First-principles data

[r2SCAN+rVV10] H at the coincidence interface of Cu(111) with two sheets of 2H-MoS2, most stable site, one solute atom per 1.04 nm², matched at 19:12 surface cells, rotated by 6.6°, MoS2 strained by -0.2% and -0.2% (remark: an idealized interface, with no sites tried inside the MoS2): shortest H-Cu distance from the solute = 1.62 Å, q_Bader of the H solute = -0.27 e, Hirshfeld magnetic moment of the H solute = 0.00 μB, atomic volume of the H solute (Voronoi) = 8.7 Å³